Calculated properties

Within DD-PBE0 on HSE06 geometries, P substituting for Si neighboring B substituting for C in 4H-silicon carbide (4H polytype, charge +1, spin 1/2, on the quasi-cubic site of C and the quasi-cubic site of Si, about C1 symmetry, nucleus: Si with 3 C at 1.87 to 1.91 Å and 1 B at 2.00 Å, 2.0 Å from the atom with the most spin) (remark: the isotropic part lacks core polarization) is found to have an isotropic ²⁹Si hyperfine coupling a of 1.25 MHz and an axial ²⁹Si hyperfine coupling b (A∥ = a + 2b) of -11.9 MHz.
Within r²SCAN on HSE06 geometries, interstitial H neighboring a substitutional S atom in silicon (charge 0, spin 1/2, about C3v symmetry, nucleus: Si with 1 S at 2.33 Å and 3 Si at 2.34 to 2.35 Å, with the most spin, mean of 3 alike) (remark: the cell is far too small for this state; the isotropic part lacks core polarization) is found to have an isotropic ²⁹Si hyperfine coupling a of -37.4 MHz and an axial ²⁹Si hyperfine coupling b (A∥ = a + 2b) of -8.23 MHz.